Simulation summary

Formula	Space group	Case	Functional	Remark	Result
the reaction Mo(NH)(OH)* → Mo(NH)* + OH* on Mo/N-terminated β-Mo2N(001)	-	-	harmonic transition-state theory on rev-vdW-DF2	this method missed its lab check on barriers; the program warned about an electronic state	200 °C forward rate constant, log10(k/s⁻¹) -2.6; 300 °C forward rate constant, log10(k/s⁻¹) 0.2; 400 °C forward rate constant, log10(k/s⁻¹) 2.1; base-10 logarithm of the per-site reverse rate constant in s⁻¹ at 300 °C and unit coverages 11.4
non-crystalline Al₂O₃ with 7.2 surface OH groups per square nanometer	-	reaction OH* + PhCOOH → C7H5O2* + H2O (PhCOOH = benzoic acid), 1.11 nm² periodic slab, gas held at 10 Pa	transition-state theory on r²SCAN+rVV10	this method missed its lab check on sticking probabilities; a lower path may exist; an unconfirmed saddle; includes a surface proton's move; one patch of a glass that a learned potential made; the slab has a lower form; with estimated vibrations	Arrhenius activation energy of the reaction from the adsorbed state at 250 °C 0.52 eV; log10 of the prefactor of the reaction from the adsorbed state in s⁻¹ at 250 °C 13.6; log10 of the first-order rate constant for reaction of the adsorbed species, in s⁻¹, at 250 °C 8.6
methylated amorphous SiO2 (a model of SiOCH), with 2.8 Si-CH3 and 1.4 OH per nm², carrying the product of O-H* + Ru(dmbd)(CO)3 → O-Ru(CO)3(dmbd·H)*	-	reaction Ru(CO)3(dmbd·H)* + H2 → Ru(CO)2(dmbd·H)(H2)* + CO, 1.45 nm² periodic slab, gas held at 10 Pa	transition-state theory on HSE06-D3(BJ)//r²SCAN+rVV10	not checked against measurements; one patch of a glass that a learned potential made; the ligand could probably leave far faster unaided; the saddle may be that of another motion; the slab may have a lower form; with estimated vibrations	log10 of the net turnover frequency in s⁻¹ at 150 °C, neglecting competing reactions -12.7; log10 of the net turnover frequency in s⁻¹ at 250 °C, neglecting competing reactions -9.5; log10 of the net turnover frequency in s⁻¹ at 350 °C, neglecting competing reactions -7.4; log10 of the net turnover frequency in s⁻¹ at 450 °C, neglecting competing reactions -5.8
clean Ru(0001) surface	-	reaction Ru(chd)(CO)3 → Ru(chd)(CO)2* + CO* (Ru(chd)(CO)3 = tricarbonyl(1,3-cyclohexadiene)ruthenium) at a full inhibitor layer of pyridine (bound by pyridine → pyridine*; 2.5 per nm²), 1.57 nm² supercell	rev-vdW-DF2//r²SCAN+rVV10	not checked against measurements; the inhibitors move aside, over an unknown barrier; the top may be a constrained point on the way into the layer	saddle-point energy relative to the isolated reactants 0.81 eV; transition-state energy difference between the inhibited and uninhibited surfaces (inhibited − uninhibited, each at its best site) 4.24 eV
amorphous In-Ga-Zn oxide (In:Ga:Zn = 2:3:1)	-	Ga atom (neighbours O at 1.78, 1.94 and 1.95 Å; H at 1.54 Å; nearest metal Ga at 3.08 Å; 1.54 Å from the defect) at interstitial H (charge -1; as H on metal; nearest metals Ga at 1.5 Å, Ga at 1.9 Å, Ga at 3.1 Å, Ga at 3.6 Å and In at 3.8 Å)	LAK on r²SCAN geometries	such values missed their lab check; a learned potential made the glass; usually not the lowest form at this charge; includes a lasting rearrangement of the glass	quadrupole interaction constant C_Q of the ⁷¹Ga nucleus -25.8 MHz; asymmetry ηQ of the quadrupole coupling tensor 0.88
Y-doped tetragonal (P42/nmc) HfO₂ with Y on 18.8% of cation sites and compensating vacancies on 4.69% of O sites	-	fully relaxed Hf₂₆Y₆O₆₁ supercell, one special quasi-random structure	r²SCAN+rVV10	the tetragonal cell is distorted, and is tetragonal only on average; nearer to cubic than to tetragonal	short lattice constant of the pseudocubic cell 5.106 Å; second-longest pseudocubic lattice parameter 5.115 Å; long-axis lattice parameter of the pseudocubic cell 5.138 Å
amorphous form of InGaZnO₄	-	O atom (bonded to 1 In, 1 Ga and 2 Zn; 3.21 Å from the defect) at an O vacancy (charge 0; the missing O was bonded to 2 Ga and 2 Zn; nearest metals Ga at 1.4 Å, Zn at 1.6 Å, Zn at 2.3 Å, Ga at 2.4 Å and Zn at 3.5 Å)	HSE06 on r²SCAN geometries	such values missed their lab check; a learned potential made the glass	C_Q (e²qQ/h) of ¹⁷O -2.79 MHz
Si(111) with one Cl on each top Si atom	-	etch step Cl2(g) → Cl (held as an anion, near the surface but with no covalent bond to it) + Cl (on its neighbour Si and the site's own Si), with the surface's Si-Si (the named bond) parted (the first reaction of Cl2 near the Si-Si back bond of (*Si)2SiCl2; once the site has reacted with 1 Cl2), 1.15 nm² surface cell	r²SCAN+rVV10	not checked against measurements; an adsorbed atom starts beneath the surface; includes the strain of a crowded layer	adsorption energy of the reactant in the initial state, negative when bound -0.20 eV; ΔE from the separated reactants to the product -0.31 eV
O-transfer step from adsorbed CF₃C(O)₂CHC(O)CF(O)O to the Cu(111) surface, CF₃C(O)₂CHC(O)CF(O)O* → CF₃C(O)₂CHC(O)CFO* + O*	-	-	RPBE//rev-vdW-DF2	not checked against measurements	ΔE of reaction with adsorbates at infinite separation -0.89 eV
a free-standing (110) film of 2 cation layers cut from rutile (P42/mnm) TiO2	-	bare	HSE06 on r²SCAN+rVV10 geometries	not checked against measurements; the k-mesh can miss a band edge	mean ionization potential (IP) of the top and bottom surfaces 8.58 eV; Eea averaged over the two sides 4.55 eV; calculated E_gap (counting any surface states) 4.03 eV
gas-phase dissociative electron attachment e⁻ + BH(OMe)2 → BH(OMe) + OCH3⁻	-	-	r²SCAN-D4//ωB97X-D3(BJ)	not checked against measurements	Eth (thermochemical, 0 K) 4.09 eV
β-Si3N4(0001) with 6.0 NH2 and 6.0 NH per nm²	-	reaction N-H* + Ru(EtCp)(dmpd) → N-Ru(EtCp)* + Hdmpd (first ligand exchange; dmpd = 2,4-dimethylpentadienyl), 1.50 nm² cell	r²SCAN+rVV10	this method missed its lab check on barriers	barrier height referenced to the adsorbed state 1.78 eV; energy of the transition state above the separated reactants 1.06 eV; Ea,rev (from adsorbed products) 0.43 eV; overall barrier height, largest energy difference between any state and a later, higher one, counting desorption 2.01 eV
reaction of HF with GeH(OH)(GeH₃)₂ in water to give GeH₄ and GeHF(OH)(GeH₃)	-	1 molar in pure water, molecules treated as undissociated, explicit solvent omitted	ωB97M-V/SMD//B3LYP-D4	checked against only a few measurements; the continuum hydrates HF too weakly	Gibbs free energy change for the reaction at 25 °C -50.6 kJ mol⁻¹; electronic energy difference ΔEel (products minus reactants) -41.5 kJ mol⁻¹
loss of one I atom from adsorbed SiI₄ to the surface, forming SiI₃* and I*, on Si-terminated CoSi₂(111)	-	-	harmonic transition-state theory on RPBE//rev-vdW-DF2	the reactant is unbound in this method, so this means little	200 °C forward rate constant, log10(k/s⁻¹) 9.2; 300 °C forward rate constant, log10(k/s⁻¹) 9.8; 400 °C forward rate constant, log10(k/s⁻¹) 10.3
Be + Os system (two neutral atoms in free space)	-	collision: head-on, energy: CM frame, electronic state: lowest found	scalar-relativistic LDA	not checked against measurements; lacks spin-orbit coupling, which matters here	r_min at 1 eV 1.439 Å; r_min at 3 eV 1.372 Å; r_min at 10 eV 1.222 Å; r_min at 30 eV 1.016 Å; r_min at 100 eV 0.782 Å
gas-phase dissociative electron attachment e⁻ + Al(acac)3 → Al(acac)2⁻ + acac	-	acac: acetylacetonato	ωB97M-V//ωB97X-D3(BJ)	not checked against measurements; a ground state's spin is unsure; spin-contaminated	Eth (thermochemical, 0 K) 3.48 eV
initially bare Mo(110), after adsorbing 1.2 S per nm²	-	reaction H2S(g) → S(surface) + H2(g), 0.84 nm² cell	RPBE//r²SCAN+rVV10	r2SCAN+rVV10 missed its lab check	mean ΔE_rxn from zero up to this coverage -2.52 eV
non-crystalline HfO₂ with 6.7 surface OH groups per square nanometer	-	reaction OH* + Si(nBu)(OH)3 → C4H11O3Si* + H2O (Si(nBu)(OH)3 = butyltrihydroxysilane), 1.19 nm² supercell	r²SCAN+rVV10	one patch of a glass that a learned potential made	Hf-O distance of the bond formed in the reaction, in the product geometry 2.05 Å
Li + Mo system (two neutral atoms in free space)	-	lowest state found, E(AB) − E(A) − E(B)	scalar-relativistic ωB97M-V	not checked against measurements	interaction energy at a separation of 2.4 Å -0.972 eV
zinc-blende InP	F-43m	interstitial P, charge +2, spin 1/2, about C3v symmetry, nucleus: P with 4 In at 2.50 to 2.57 Å, 4.93 Å from the atom with the most spin, mean of 3 alike	r²SCAN on HSE06 geometries	this charge is never the stable one	atomic spin population (Voronoi partitioning) 0.011 electrons
zinc-blende GeSi	F-43m	interstitial Al, ordered model, charge +1, no free-carrier scattering, 1e20 defects/cm³	HSE06 (partly with r²SCAN force constants) + T-matrix and Boltzmann transport	the same calculation in r2SCAN missed its lab check on dopants that give free carriers; from a small supercell, whose images affect the defect strongly; the real, disordered material conducts heat much less well	lattice thermal conductivity reduction at room temperature 45 %; defect-induced thermal resistivity at room temperature 6.1 m K/kW
niobium pentafluoride (NbF₅)	C2/m, monoclinic	-	RPBE//rev-vdW-DF2	not checked against measurements; has imaginary modes	Gibbs energy of formation, harmonic approximation, 200 °C, F₂ pressure 1 bar, from solid Nb -2.695 eV per atom; Gibbs energy of formation, harmonic approximation, 300 °C, F₂ pressure 1 bar, from solid Nb -2.632 eV per atom; Gibbs energy of formation, harmonic approximation, 400 °C, F₂ pressure 1 bar, from solid Nb -2.570 eV per atom
a-HfO₂ on a-Al₂O₃	-	Hf atom (bonded to 1 H at 1.90 Å and 7 O at 2.00 to 2.73 Å; bonded to the added H; 1.1 Å into the amorphous HfO2 from the interface) at interstitial H (charge -1; 0.1 Å into the amorphous HfO2 from the interface) in a stack	HSE06 ΔSCF	atoms' shifts narrowly missed their lab check; one small model of the interface; includes a wider rearrangement of the stack; the frozen core made Hf's shifts 21% too large in test molecules	Hf 4f chemical shift relative to the same atom in the absence of the defect -0.65 eV
AlMe3 adsorbed on fluorinated β-Ga2O3(010), with 2.9 terminal F and 8.7 bridging F per nm²	-	coverage 0.73 per nm², reacted: split into AlC2H6 (on F) and CH3 (on Ga), 1 Al-C bond opened	rev-vdW-DF2//r²SCAN+rVV10	not checked against measurements; counts from the monomer, though the vapour can be largely dimers; the surface is metastable, as it has a lower form; other products may be lower	reactive adsorption energy from the gas (negative if exothermic) -3.26 eV